DFT results

1. orthorhombic Ga₃NP₂ (space group C222): GGA-PBEsol formation energy -0.30 eV/atom
2. Cu2InO4 (space group I41/a): SevenNet-0 (machine-learned potential) formation energy -0.93 eV/atom
3. monoclinic AgMgCuSe₂ (space group P2/c): HSE (remark: doubtful: it includes the strain energy of another functional's geometry) formation energy -0.62 eV/atom
4. trigonal Ge₂SSeTe₂ (space group P3m1): HSE06+D3(BJ) formation energy -0.06 eV/atom